First-principles data

Y5Si3 in P63/mcm, #193, Pt atom occupying a Si lattice site (Pt_Si), sublattice concentration 1/12 / DFT-r2SCAN / average DOS within approximately ±0.4 eV of the Fermi level 0.627 states/eV per atom